Calculated properties

Crystal & Symmetry & System & Method & Remark & Result \\
\hline
SrPdSb & I41md & neutral Sr vacancy, 30-atom cell & LDA & - & density of states within about 0.4 eV of the Fermi level 0.528 states/eV per atom \\
tetragonal tricobalt tetraselenide & No. 141 & P_{Se}, 1 in 16 & HSE06 & doubtful: the cells may be in different spin or electronic states, so their differences needn't come from the stated change & density of states within about 0.4 eV of the Fermi level 0.454 states/eV per atom \\
tetragonal LaPt2Zn2 & No. 123 & V_{La}^{0}, 30-atom cell & r2SCAN & - & density of states within about 0.4 eV of the Fermi level 0.424 states/eV per atom \\
Sr3Ag2In9 & C2/m & neutral In interstitial, 28-atom cell & EV93 & - & density of states within about 0.4 eV of the Fermi level 0.345 states/eV per atom \\
HfWNbC3 & P3m1 & - & r2SCAN & - & density of states within about 0.4 eV of the Fermi level 0.330 states/eV per atom \\
VZn3Ga3 & R-3m & neutral V vacancy, 28-atom cell & r²SCAN+SOC & - & density of states within about 0.4 eV of the Fermi level 0.349 states/eV per atom \\
CaRuBi2O8 & P2/m & neutral Bi vacancy, 24-atom cell & SOGGA & - & density of states within about 0.4 eV of the Fermi level 0.339 states/eV per atom \\
monoclinic Mg3ScZr2 & No. 12 & Hf_{Zr} (next to 3 Mg, 3 Sc and 6 Zr), 1 in 12 & HSE06 & - & density of states within about 0.4 eV of the Fermi level 0.722 states/eV per atom \\
YAgCuIn & F-43m & - & LDA & - & density of states within about 0.4 eV of the Fermi level 0.374 states/eV per atom \\
monoclinic Sn2Si5C & No. 6 & Si_{C}^{0}, 32-atom cell & HSE06 & - & density of states within about 0.4 eV of the Fermi level 0.137 states/eV per atom \\
tetragonal La5GaSe4 & No. 87 & S_{Se}, 1 in 12 & BEEF-vdW & - & density of states within about 0.4 eV of the Fermi level 0.591 states/eV per atom \\
monoclinic CuCo2Sn2 & No. 13 & Ni_{Co} (11-fold site), 1 in 12 & PBEsol & doubtful: it relaxed to a cell whose proportions differ from the given one's by over 8% & density of states within about 0.4 eV of the Fermi level 0.714 states/eV per atom; spin polarisation near the Fermi level -5.94 %; net spin moment of the cell 1.691 μB; largest spin moment on one atom 0.390 μB \\
tetragonal TiPd2Zn3 & No. 99 & Zn_{Pd}^{0} (next to 4 Pd, 4 Ti and 6 Zn), 24-atom cell & HSE12s & - & density of states within about 0.4 eV of the Fermi level 0.344 states/eV per atom; spin polarisation near the Fermi level 5.53 %; net spin moment of the cell 3.896 μB; largest spin moment on one atom 0.832 μB \\
cubic CaCu4In & No. 216 & Ca_{In}^{0}, 24-atom cell & OFR2 & - & density of states within about 0.4 eV of the Fermi level 0.378 states/eV per atom \\
enargite-type Cu3SbS4 & - & Te_{S} (site 3 of 3), 1 in 16 & PBEsol & - & density of states within about 0.4 eV of the Fermi level 0.367 states/eV per atom \\
tetragonal La2AuAl7 & No. 99 & - & PBEsol & - & density of states within about 0.4 eV of the Fermi level 0.404 states/eV per atom \\